Within ωB97X-D3(BJ), gaseous MoH2F4⁺ (doublet, rearranged, cation of: tetrafluorodihydridomolybdenum) is found to have a lowest Hirshfeld spin population on one H atom of 0.00, a highest Hirshfeld spin population on one H atom of 0.01, a lowest Hirshfeld spin population on one F atom of 0.01 and a highest Hirshfeld spin population on one F atom of 0.12.